DFT results

[HSE] NaY5W12O32 (P2/m): theoretical band gap = 2.51 eV
[HSE] Sm6WO12 (R-3) (remark: 4f levels left out): theoretical band gap = 4.55 eV